HSE06 gives Cu_Ag in rhombohedral AgNO3 (R-3c, #167) (1/6 substitution) (remark: doubtful: it includes the strain energy of another functional's geometry) a substitutional energy of 0.27 eV.

r²SCAN predicts that Zn_Pd in orthorhombic Nb2Pd4InGa (Pmmm, #47) (1/16 substitution) has a substitutional energy of 0.87 eV.

PET-OMat-S (machine-learned potential) gives Cd substituting for Al (site 1 of 3) in FeAl6 (Cmcm) (1 in 24) a substitutional energy of 0.86 eV.

PBEsol gives In_Sb in trigonal SrAgCu2Sb2 (P-3m1, #164) (1/8 substitution) a substitutional energy of 0.50 eV.

PBEsol predicts that Sb_Te (site 2 of 5) in triclinic Pb8Sn2Se5Te5 (P1, #1) (1/10 substitution) (remark: doubtful) has a substitutional energy of 1.17 eV.

MS2 gives Re_Ge in β-MoGe2 (1/18 substitution) (remark: doubtful: it includes the strain energy of another functional's geometry) a substitutional energy of 3.15 eV.

r²SCAN gives Bi substituting for Sb in AgSbO3 (C2/m) (1 in 6) a substitutional energy of 2.48 eV.

HSE06 predicts that K substituting for Ra in RaAl2Te4 (I422) (1 in 4) has a substitutional energy of 3.03 eV.

PBEsol predicts that Zn_Mg in tetragonal MgMnSn (P4/nmm, #129) (1/8 substitution) has a substitutional energy of 0.36 eV.

HSE06 predicts that Sn_Ga in tetragonal Hf2Cu2Ga (P4/mbm, #127) (1/6 substitution) (remark: doubtful: it includes the strain energy of another functional's geometry) has a substitutional energy of -0.20 eV.

rVV10 gives Ga_Sn (site 2 of 2) in monoclinic ZrNbSn2S8 (Pm, #6) (1/8 substitution) (remark: doubtful) a substitutional energy of -0.45 eV.

HSE06 gives Sr_Ba in monoclinic BaLaSi2 (P21/m, #11) (1/8 substitution) a substitutional energy of 0.05 eV.

PBEsol gives Ti_Hf in tetragonal HfSe (I41md, #109) (1/18 substitution) a substitutional energy of 0.07 eV.

HSE06 predicts that Se_Te (site 1 of 2) in monoclinic Y4SiGeTe2 (P2/m, #10) (1/8 substitution) has a substitutional energy of -0.60 eV.

PET-OMat-S (machine-learned potential) gives N_Se (4-fold site) in orthorhombic CsYZnSe3 (Cmcm, #63) (1/18 substitution) a substitutional energy of 2.49 eV.

SOGGA11 gives S_N in rhombohedral YTaN2 (R-3m, #166) (1/14 substitution) a substitutional energy of 1.97 eV.

r2SCAN+SOC gives Ga_Ti in hexagonal TiB2 (1/8 substitution) a substitutional energy of 5.74 eV.

MS1 predicts that O substituting for N (next to 4 Ti and 2 Zr) in ZrTi3N4 (I4/mmm) (1 in 16) (remark: doubtful: it includes the strain energy of another functional's geometry) has a substitutional energy of -1.69 eV.

PBEsol+D3(BJ) predicts that P substituting for Te (6-fold site) in a sheet of As4S3Te3 (1 in 6) (remark: doubtful: it includes the strain energy of another functional's geometry) has a substitutional energy of 0.57 eV.

PBEsol predicts that As_O (next to 4 La) in pyrochlore La2Sn2O7 (1/28 substitution) has a substitutional energy of 11.04 eV.

r²SCAN predicts that Sb_Bi (3-fold site) in orthorhombic Bi2OS2 (Cmc21, #36) (1/12 substitution) has a substitutional energy of 0.23 eV.

PBEsol predicts that Se_Cl (site 1 of 2) in monoclinic Cs4AuHCl2 (P2/m, #10) (1/8 substitution) has a substitutional energy of 3.09 eV.

HSE06 predicts that Fe substituting for Cr in Hf2TiCrN4 (I-4m2) (1 in 4) (remark: doubtful: it includes the strain energy of another functional's geometry) has a substitutional energy of 0.20 eV.

r2SCAN+D3(BJ)+SOC gives Br_I in a sheet of La2GeI2 (1/14 substitution) a substitutional energy of -0.55 eV.